Computed values

We ran r2SCAN+DMFT at 600 K with a fixed double counting on tetragonal Lu4FeCo3C4 [No. 115] (double counting: fixed, bands: r2scan, kelvin: 600) and found that its share of the density of states projected onto magnetic ions at the poorer gap edge in dynamical mean-field theory (0 if there is no gap or a wide band sets it) is 0.00 %. When rhombohedral Sr7LaTi2V6O24 [No. 166] (u: 5.7, double counting: following, bands: r2scan, kelvin: 600) is calculated with r2SCAN+DMFT at 600 K with U = 5.7 eV, the share of the density of states projected onto magnetic ions at the poorer gap edge in dynamical mean-field theory (0 if there is no gap or a wide band sets it) is 0.00 %. We ran PBEsol+DMFT at 600 K on NiAs-type CrSe [No. 194] (double counting: following, bands: pbesol, kelvin: 600) and found that its share of the density of states projected onto magnetic ions at the poorer gap edge in dynamical mean-field theory (0 if there is no gap or a wide band sets it) is 0.00 %. We ran r2SCAN+DMFT at 600 K with a fixed double counting on cubic TiPd4Cu3 [No. 229] (double counting: fixed, bands: r2scan, kelvin: 600) and found that its share of the density of states projected onto magnetic ions at the poorer gap edge in dynamical mean-field theory (0 if there is no gap or a wide band sets it) is 0.00 %. When monoclinic ordered LuFe2Ge0.5Si0.5C [No. 8] is calculated with PBEsol+DMFT at 600 K with a fixed double counting, the share of the density of states projected onto magnetic ions at the poorer gap edge in dynamical mean-field theory (0 if there is no gap or a wide band sets it) is 0.00 %. When tetragonal Ti3Mn2H2 [No. 139] (u: 7.1, j: 1.0, double counting: fixed, bands: r2scan, kelvin: 600) is calculated with r2SCAN+DMFT at 600 K with U = 7.1 eV, J = 1 eV and a fixed double counting, the share of the density of states projected onto magnetic ions at the poorer gap edge in dynamical mean-field theory (0 if there is no gap or a wide band sets it) is 0.00 %. When triclinic CrMo5Te8 [No. 1] (double counting: fixed, bands: r2scan, kelvin: 600) is calculated with r2SCAN+DMFT at 600 K with a fixed double counting, the share of the density of states projected onto magnetic ions at the poorer gap edge in dynamical mean-field theory (0 if there is no gap or a wide band sets it) is 0.00 %. We ran PBEsol+DMFT at 600 K with a fixed double counting on cubic CdTi2S4 [No. 227] (double counting: fixed, bands: pbesol, kelvin: 600) and found that its share of the density of states projected onto magnetic ions at the poorer gap edge in dynamical mean-field theory (0 if there is no gap or a wide band sets it) is 0.00 %. When cubic Cr3AlC [No. 221] (double counting: fixed, bands: r2scan, kelvin: 600) is calculated with r2SCAN+DMFT at 600 K with a fixed double counting, the share of the density of states projected onto magnetic ions at the poorer gap edge in dynamical mean-field theory (0 if there is no gap or a wide band sets it) is 0.00 %. We ran r2SCAN+DMFT at 600 K with a fixed double counting on cubic MnCo4Al3 [No. 229] (double counting: fixed, kelvin: 600) and found that its share of the density of states projected onto magnetic ions at the poorer gap edge in dynamical mean-field theory (0 if there is no gap or a wide band sets it) is 0.00 %. When Ni2Pd4In [Cmmm] (double counting: fixed, bands: pbesol, kelvin: 600) is calculated with PBEsol+DMFT at 600 K with a fixed double counting, the share of the density of states projected onto magnetic ions at the poorer gap edge in dynamical mean-field theory (0 if there is no gap or a wide band sets it) is 0.00 %. When orthorhombic YFe2CAs [No. 63] (double counting: fixed, bands: pbesol, kelvin: 600) is calculated with PBEsol+DMFT at 600 K with a fixed double counting, the share of the density of states projected onto magnetic ions at the poorer gap edge in dynamical mean-field theory (0 if there is no gap or a wide band sets it) is 0.00 %.